Computed values

- bcc Mo Σ9 (221)[1-10] symmetrical tilt grain boundary containing Cl, substituting for Mo, 1.12 solute atoms per nm²: LAK + Landauer transport (remark: the same calculation in r2SCAN missed its lab check on pure metals' clean boundaries; may not be converged) specific resistance added to the clean boundary's 0.088 fΩ m², specific resistance 1.03 fΩ m², mean electron reflection probability 54.3 %, Landauer conductance per area 0.5262 ×10¹⁵ S/m²